First-principles data

crystal  case  method  remark  result
Si(111) with a monolayer of H (one on each outermost Si atom)  etch step (*Si)SiH(OH)2 + HF(g) → *SiH + SiHF(OH)2(g) (HF breaking the last Si-Si back bond), 1.15 nm² surface cell  transition-state theory on r2SCAN+rVV10  this method missed its lab check on barriers  log10 of the reaction rate per free site in s⁻¹ from the gas phase at 1 Torr and 25 °C -13.7; log10 of the reaction rate per free site in s⁻¹ from the gas phase at 1 Torr and 250 °C -6.9; log10 of the reaction rate per free site in s⁻¹ from the gas phase at 1 Torr and 600 °C -3.2; log10 k (k in s⁻¹, reaction from the adsorbed state, 25 °C) -11.2; log10 k (k in s⁻¹, reaction from the adsorbed state, 250 °C) -1.1; log10 k (k in s⁻¹, reaction from the adsorbed state, 600 °C) 4.3
unpassivated, adsorbate-free Si(001) surface, 2×1  reaction H2O(g) → OH* + H* (dissociative adsorption; OH goes to the Si atom and H to the Ge atom) at the two atoms of one dimer (bare Si and bare Ge), 2.36 nm² surface cell  transition-state theory on rev-vdW-DF2//r2SCAN+rVV10  r2SCAN+rVV10 missed its lab check on barriers  log10 of the reaction rate per free site in s⁻¹ from the gas at 1 Torr and 400 °C 4.1; log10 of the reaction rate per free site in s⁻¹ from the gas at 1 Torr and 600 °C 3.7; log10 of the reaction rate per free site in s⁻¹ from the gas at 1 Torr and 800 °C 3.5; log10 of the reaction rate per free site in s⁻¹ from the gas at 1 Torr and 1000 °C 3.3; log10 of the surface reaction rate constant in s⁻¹, starting from the adsorbed state, at 400 °C 9.5; log10 of the surface reaction rate constant in s⁻¹, starting from the adsorbed state, at 600 °C 10.2
H-terminated Si(001)-(2×1) apart from the reaction site, with one subsurface C atom directly below the reaction site  reaction Si2H6(g) → SiH3* + SiH3* (dissociative adsorption) at the two atoms of one dimer (bare Si and bare Si), 2.36 nm² surface cell  transition-state theory on HSE06-D3(BJ)//r2SCAN+rVV10 with a CCSD(T) cluster correction  r2SCAN+rVV10 missed its lab check on barriers; a lower path may exist  log10 of the reaction rate per free site in s⁻¹ from the gas at 1 Torr and 400 °C 0.3; log10 of the reaction rate per free site in s⁻¹ from the gas at 1 Torr and 600 °C 0.7; log10 of the reaction rate per free site in s⁻¹ from the gas at 1 Torr and 800 °C 1.1; log10 of the reaction rate per free site in s⁻¹ from the gas at 1 Torr and 1000 °C 1.3; log10 of the surface reaction rate constant in s⁻¹, starting from the adsorbed state, at 400 °C 7.5; log10 of the surface reaction rate constant in s⁻¹, starting from the adsorbed state, at 600 °C 8.6
otherwise H-covered Ge(001)-2×1  reaction SiHCl3(g) → SiHCl2* + Cl* (dissociative adsorption) at the two atoms of one dimer (bare Ge and bare Ge), 2.56 nm² cell  transition-state theory on rev-vdW-DF2//r2SCAN+rVV10  r2SCAN+rVV10 missed its lab check on barriers  log10 of the reaction rate per free site in s⁻¹ from the gas at 1 Torr and 300 °C -0.4; log10 of the reaction rate per free site in s⁻¹ from the gas at 1 Torr and 400 °C -0.2; log10 of the reaction rate per free site in s⁻¹ from the gas at 1 Torr and 500 °C 0.0; log10 of the surface reaction rate constant in s⁻¹, starting from the adsorbed state, at 300 °C 8.0; log10 of the surface reaction rate constant in s⁻¹, starting from the adsorbed state, at 400 °C 8.5; log10 of the surface reaction rate constant in s⁻¹, starting from the adsorbed state, at 500 °C 8.9
amorphous SiO2 with 4.1 OH per nm²  etch step (*O)3Si(OH) + FNO(g) → (*O)3SiF + OH(NO)(g) (FNO replacing OH), at a site where one Si atom starts bonded to O at 1.59, O at 1.61, O at 1.64, O at 1.65 Å, 1.45 nm² cell  transition-state theory on ωB97M-V//r2SCAN+rVV10 with a CCSD(T) cluster correction  r2SCAN+rVV10 missed its lab check on barriers; a lower path may exist; one patch of a glass that a learned potential made; one site of one small amorphous model; the saddle may be that of another motion; the surface is metastable, as it has a lower form  log10 of the reaction rate per free site (s⁻¹) from the gas at 1 Torr and 25 °C -4.5; log10 of the reaction rate per free site (s⁻¹) from the gas at 1 Torr and 250 °C -2.4; log10 of the reaction rate per free site (s⁻¹) from the gas at 1 Torr and 600 °C -1.1; log10 of the surface reaction rate constant in s⁻¹ at 25 °C, from the adsorbed state -0.2; log10 of the surface reaction rate constant in s⁻¹ at 250 °C, from the adsorbed state 4.7; log10 of the surface reaction rate constant in s⁻¹ at 600 °C, from the adsorbed state 7.4
beta-Si3N4 (0001) surface bearing 6.0 NH2 and 6.0 NH per nm²  etch step (*N)Si(OH)3 + H2O(g) → *NH + Si(OH)4(g) (H2O breaking the last Si-N back bond; once the site has reacted with 2 H2O), 1.50 nm² surface cell  transition-state theory on RPBE//r2SCAN+rVV10  r2SCAN+rVV10 missed its lab check on barriers  log10 of the reaction rate per free site (s⁻¹) from the gas at 1 Torr and 25 °C -26.2; log10 of the reaction rate per free site (s⁻¹) from the gas at 1 Torr and 250 °C -14.2; log10 of the reaction rate per free site (s⁻¹) from the gas at 1 Torr and 600 °C -7.6
(100) surface of β-ZrF4 with one ZrF4 unit added  ligand transfer F* + HCl → Cl* + HF, which hands Cl to the added Zr atom (originally bonded to 6 F), 1.54 nm² surface cell  transition-state theory on HSE06-D3(BJ)//r2SCAN+rVV10  r2SCAN+rVV10 missed its lab check on barriers; the products lie above the transition state; the saddle may be that of another motion  log10 of the reaction rate per free site (s⁻¹) from the gas at 1 Torr and 350 °C 4.7; log10 of the surface reaction rate constant in s⁻¹ at 150 °C, from the adsorbed state 10.9; log10 of the surface reaction rate constant in s⁻¹ at 250 °C, from the adsorbed state 11.2; log10 of the surface reaction rate constant in s⁻¹ at 350 °C, from the adsorbed state 11.4
clean Si(001)-2×1 with a single Sn atom at the nearest non-bonded equivalent surface site  reaction Si2H6(g) → Si2H5* + H* (dissociative adsorption) at the two atoms of one dimer (bare Si and bare Si), 2.36 nm² surface cell  transition-state theory on HSE06-D3(BJ)//r2SCAN+rVV10  r2SCAN+rVV10 missed its lab check on barriers  log10 of the reaction rate per free site in s⁻¹ from the gas at 1 Torr and 600 °C 4.1; log10 of the reaction rate per free site in s⁻¹ from the gas at 1 Torr and 800 °C 3.6; log10 of the reaction rate per free site in s⁻¹ from the gas at 1 Torr and 1000 °C 3.3; log10 of the surface reaction rate constant in s⁻¹, starting from the adsorbed state, at 400 °C 9.8; log10 of the surface reaction rate constant in s⁻¹, starting from the adsorbed state, at 600 °C 10.2; log10 of the surface reaction rate constant in s⁻¹, starting from the adsorbed state, at 800 °C 10.4
alpha-AlF3 (01-12), 6-fold coordinated site  ligand transfer F* + BCl3 → Cl* + BFCl2, which hands Cl to a top Al atom (originally bonded to 6 F), 1.92 nm² surface cell  transition-state theory on RPBE//r2SCAN+rVV10  r2SCAN+rVV10 missed its lab check on barriers; a lower path may exist  log10 of the reaction rate per free site (s⁻¹) from the gas at 1 Torr and 150 °C -11.9; log10 of the reaction rate per free site (s⁻¹) from the gas at 1 Torr and 250 °C -9.6; log10 of the reaction rate per free site (s⁻¹) from the gas at 1 Torr and 350 °C -8.0
H-covered GaP(001)-2×2  reaction Ga(CH3)3(g) + H* → Ga(CH3)2* + CH4(g) (exchange with a surface group; the molecule's C atom bonds to the surface group's H atom, and the rest of the molecule stays on the surface) at a surface P atom, one H on each dimer, 1.18 nm² cell  transition-state theory on RPBE//r2SCAN+rVV10  not checked against measurements  log10 of the reaction rate per free site in s⁻¹ from the gas at 1 Torr and 400 °C -8.6; log10 of the reaction rate per free site in s⁻¹ from the gas at 1 Torr and 550 °C -7.0; log10 of the reaction rate per free site in s⁻¹ from the gas at 1 Torr and 700 °C -5.8
H-terminated Si(001)-(2×1) apart from the reaction site, with one subsurface As atom directly below the reaction site  reaction SiH2Cl2(g) → SiH2Cl* + Cl* (dissociative adsorption) at the two atoms of one dimer (bare Si and bare Si), 2.36 nm² surface cell  transition-state theory on rev-vdW-DF2//r2SCAN+rVV10  r2SCAN+rVV10 missed its lab check on barriers; a barrierless path may exist  log10 of the reaction rate per free site in s⁻¹ from the gas at 1 Torr and 400 °C 1.3; log10 of the reaction rate per free site in s⁻¹ from the gas at 1 Torr and 600 °C 1.3; log10 of the reaction rate per free site in s⁻¹ from the gas at 1 Torr and 800 °C 1.4; log10 of the reaction rate per free site in s⁻¹ from the gas at 1 Torr and 1000 °C 1.5; log10 of the surface reaction rate constant in s⁻¹, starting from the adsorbed state, at 400 °C 9.6; log10 of the surface reaction rate constant in s⁻¹, starting from the adsorbed state, at 600 °C 10.1
bare GaAs(001)-c(4×4)α  reaction SiH4(g) → SiH3* + H* (dissociative adsorption; SiH3 goes to the As atom and H to the Ga atom) at the two atoms of one dimer (bare Ga and bare As), mid-block dimer, 1.28 nm² periodic cell  transition-state theory on r2SCAN+rVV10  this method missed its lab check on barriers  log10 of the reaction rate per free site in s⁻¹ from the gas at 1 Torr and 400 °C -2.7; log10 of the reaction rate per free site in s⁻¹ from the gas at 1 Torr and 550 °C -1.6; log10 of the reaction rate per free site in s⁻¹ from the gas at 1 Torr and 700 °C -0.8; log10 of the surface reaction rate constant in s⁻¹, starting from the adsorbed state, at 400 °C 4.3; log10 of the surface reaction rate constant in s⁻¹, starting from the adsorbed state, at 550 °C 5.7; log10 of the surface reaction rate constant in s⁻¹, starting from the adsorbed state, at 700 °C 6.7
otherwise clean GaN(11-20)  reaction H2O(g) + H* → OH* + H2(g) (exchange with a surface group; the molecule's H atom bonds to the surface group's H atom, and the rest of the molecule stays on the surface) at a surface Ga atom, 1.14 nm² cell  transition-state theory on r2SCAN+rVV10  not checked against measurements; the barrier may be largely the molecule's release from another site  log10 of the reaction rate per free site (s⁻¹) from the gas phase at 1 Torr and 700 °C 1.9; log10 of the reaction rate per free site (s⁻¹) from the gas phase at 1 Torr and 900 °C 2.0; log10 of the reaction rate per free site (s⁻¹) from the gas phase at 1 Torr and 1100 °C 2.1; base-10 logarithm of the forward reaction rate constant (s⁻¹) from the adsorbed complex at 700 °C 4.3; base-10 logarithm of the forward reaction rate constant (s⁻¹) from the adsorbed complex at 900 °C 5.9; base-10 logarithm of the forward reaction rate constant (s⁻¹) from the adsorbed complex at 1100 °C 7.0
hydroxylated monoclinic HfO2(-111), with 2.3 terminal OH and 2.3 bridging OH per nm²  reaction O-SiMe2(NMe2)* + H2O → O-SiMe2(OH)* + HNMe2 (co-reactant's ligand exchange; following O-H* + SiMe2(NMe2)2 → O-SiMe2(NMe2)* + HNMe2; the grafted Si is bonded to one O of the surface), 1.31 nm² cell  transition-state theory on rev-vdW-DF2//r2SCAN+rVV10  r2SCAN+rVV10 missed its lab check on barriers; a higher saddle may lie on the way; the barrier may be largely the molecule's release from another site  log10 of the reaction rate per free site in s⁻¹ from the gas at 1 Torr and 200 °C -9.5; log10 of the reaction rate per free site in s⁻¹ from the gas at 1 Torr and 300 °C -7.7; log10 of the reaction rate per free site in s⁻¹ from the gas at 1 Torr and 400 °C -6.4; log10 of the surface reaction rate constant in s⁻¹, starting from the adsorbed state, at 100 °C -15.4; log10 of the surface reaction rate constant in s⁻¹, starting from the adsorbed state, at 200 °C -9.5; log10 of the surface reaction rate constant in s⁻¹, starting from the adsorbed state, at 300 °C -5.7